DFT results

PbMoSe3Te in Pm by PBEsol+DMFT -> largest screened d-shell local moment in the paramagnetic phase 0.219 μB, largest instantaneous d-shell moment m_inst 1.821 μB, ratio of the quasiparticle effective mass to the band mass 1.071